According to r2SCAN meta-GGA, Rb2PbCd2Se4 (C2/m) (+3% uniaxial strain along [010]) has a unit-cell parameter a of 16.51 angstrom, a unit-cell edge length b of 4.535 angstrom, a c of 8.158 angstrom, a theoretical density of 5.295 g/cm3, a mean nearest-neighbour distance of 2.895 angstrom and a minimum first-shell coordination distance d_min of Cd of 2.584 angstrom.
According to HISS+SOC, Sc6AlGaN2 (Fm-3m) has a volume per atom of 17 Å3/atom.
At the DD-r2SCANH level, Y2ScGaN4 (Pmmm) shows a computed band-gap energy of 1.5 eV.
At the PET-OMAD-S (machine-learned potential) level, Mg2Hg5S7 (R3m) (shear strain of +3% between the [0001] and [1-100] directions) shows a total energy per atom referenced to zero strain of 0.894 meV atom⁻¹ and a τ_shear of 0.394 GPa.